## RuSbAs(110) surface in Pmn2_1, no. 31
r²SCAN results
adsorption energy of the undissociated H2 molecule with the r²SCAN meta-GGA: -0.64 eV

## HfFeSb in F-43m, no. 216
r²SCAN results
heat of formation: -0.33 eV atom⁻¹

## AuHg2 in P63/mmc, (10-13) surface
r2SCAN+rVV10 results
remark: perhaps lowered by a distortion
surface energy per unit area: 0.46 J/m²

## LuTa2B6 in R-3m
r²SCAN results
calculated electronic band gap: 0.00 eV